RPBE ΔSCF on r2SCAN+rVV10 geometries run on Ir(111), with a quarter layer of O in fcc hollows (2×2), C atom (in C2H5; bonded to 3 H and C) of reacted ZnEt2 (split into C2H5Zn (on Ir) and C2H5 (on Ir)), coverage 0.98 per nm² (remark: its lab check passed, but had no case like this; other products may be lower) finished: C 1s binding energy (referenced to the Fermi level, calibrated to one measured line) = 283.43 eV
PBEsol ΔSCF on r2SCAN+rVV10 geometries run on OH-terminated amorphous SiO2 (4.1 OH nm⁻²), C atom (in a molecule with no bond to the surface; bonded to H, 2 C and Hf; one of 5 alike) of intact adsorbed HfCp(NMe2)3, at a coverage of 0.69/nm² (remark: its lab check passed, but had no case like this; one small patch, and a learned potential made the glass; the surface is metastable, as it has a lower form; at best metastable, as a reacted form is lower) finished: BE(C 1s) relative to E_vac of the surface prior to adsorption (single-line experimental calibration) = 290.60 eV